Simulation summary

tetragonal silicon(IV) sulfide (No. 122) was studied in r²SCAN+D4, where its magnetic moment equals 0.00 μB/atom.

CdK4Pb2Zn (No. 12) was studied in r²SCAN+rVV10, where its magnetic moment equals 0.00 μB/atom.

Within r2SCAN meta-GGA, Nb6PbSn (No. 200) (remark: the magnetic order is undecided) is found to have a magnetic moment of 0.10 μB/atom.

Co2MoP3 (No. 187) was studied in r2SCAN meta-GGA, where its magnetic moment equals 0.00 μB/atom.

Within r2SCAN meta-GGA, AlNaO8Si3 (No. 7) is found to have a magnetic moment of 0.00 μB/atom.

Within r2SCAN meta-GGA, O5SiZn3 (No. 5) is found to have a magnetic moment of 0.00 μB/atom.

Within r2SCAN meta-GGA, NdRe4Si2 (Cmmm) (remark: 4f moments left out) is found to have a magnetic moment of 0.00 μB/atom.

ZnCN2 (R-3m) was studied in r2SCAN meta-GGA, where its magnetic moment equals 0.00 μB/atom.

spinel zinc iron oxide (No. 227) was studied in r²SCAN+U, where its magnetic moment equals 0.00 μB/atom.

Within r2SCAN meta-GGA, MgO6Pb2Te (No. 146) is found to have a magnetic moment of 0.00 μB/atom.

ZrB2O4F2 (Amm2) was studied in HSE06 hybrid DFT, where its magnetic moment equals 0.00 μB/atom.

SbSeBr (antimony selenide bromide) (No. 156) was studied in r²SCAN+rVV10, where its magnetic moment equals 0.00 μB/atom.